Crystal & Space group & Functional & Mean Hf Bader volume [Å^3] & Mean Pt Bader volume [Å^3] & Mean Cu Bader volume [Å^3] & Mean Al Bader volume [Å^3] \\
\hline
cubic HfPtCuAl & F-43m, #216 & r2SCAN & 12.7 & 26.6 & 14.9 & 8.3 \\